We ran r2SCAN+rVV10 with HSE06 band edges on Au (001) bonded to ZrSiO$_4$ (101) and found that its n-type SBH is 3.77 eV.
When PrH$_2$ (110) [Fm$\bar{3}$m] on top of LaAlO$_3$ (10$\bar{1}$4) [R$\bar{3}$c] is calculated with r2SCAN+rVV10, the minimum interfacial distance is 1.85 Å and the interface dipole is -1.39 eV.